{"formula": "tetragonal CuGa8In2", "sg": "#123", "xc": "r2SCAN", "stiffness coefficient c11 [GPa]": 87.7, "stiffness coefficient c12 [GPa]": 48.4, "stiffness coefficient c13 [GPa]": 36.8, "stiffness coefficient c33 [GPa]": 61.4, "stiffness coefficient c44 [GPa]": 6.6, "stiffness coefficient c66 [GPa]": 8.7}
{"formula": "Y4Zn2S", "sg": "C2/m", "xc": "r2SCAN", "stiffness coefficient c11 [GPa]": 82.7, "stiffness coefficient c12 [GPa]": 54.7, "stiffness coefficient c13 [GPa]": 49.0, "stiffness coefficient c22 [GPa]": 110, "stiffness coefficient c23 [GPa]": 32.5, "stiffness coefficient c33 [GPa]": 118}